{"formula": "AlInN₂ (101̄0)", "sg": "R3̄m", "case": "4.5-Å-thick slab", "xc": "PBE", "work function φ [eV]": 4.53}
{"formula": "TaWC", "sg": "P3m1", "case": "neutral W vacancy, 27-atom cell, from the pure elements", "xc": "MS2", "remark": "doubtful: it includes the strain energy of another functional's geometry", "defect formation energy [eV]": 3.40}
{"formula": "WZrC", "sg": "P3m1", "xc": "PBE", "θD from elastic constants [K]": 373.9}
{"formula": "SeS", "sg": "C2", "xc": "PBE0@PBE", "calculated E_gap [eV]": 2.42}